## trigonal RbScGeBr₆ (No. 149)
LDA results
remark: doubtful: it includes the strain energy of another functional's geometry
formation energy: -1.64 eV/atom

## CsRbLiCdF6 (F-43m)
LDA results
formation energy: -2.56 eV/atom

## monoclinic KCNSe (No. 14)
BEEF-vdW results
remark: doubtful: it includes the strain energy of another functional's geometry
formation energy: -0.42 eV/atom

## rhombohedral HfTi₃Cr₃N₇ (No. 160)
PET-OMat-S (machine-learned potential) results
formation energy: -1.20 eV/atom

## SnSb3 (R-3m)
r2SCAN results
formation energy: 0.01 eV/atom

## cubic HfZr₃Co₄Ni₄In₄ (No. 215)
HSE06 results
formation energy: -0.54 eV/atom

## monoclinic Ti₅O₂ (No. 15)
MACE-MPA-0 (machine-learned potential) results
formation energy: -1.62 eV/atom

## orthorhombic Zr₂CrTi₂Mn (No. 63)
r2SCAN results
remark: doubtful: it includes the strain energy of another functional's geometry
formation energy: 0.10 eV/atom